Calculated properties

With r²SCAN on r²SCAN+rVV10 geometries, we obtain for a surface Hf atom (bonded to 6 O, and to O of the adsorbate; 1.3 Å below the adsorbate-free surface's top heavy atom) beside the adsorbed product of the step MoO2Cl2 → MoO2Cl* + Cl* on bare m-HfO2(-111) surface (surface coverage 0.76 nm⁻²) (remark: the product may have lower forms) a Bader charge of Hf (ground state) of 2.65 e and a Bader charge of Hf (with the core hole, counting its charge) of 2.79 e.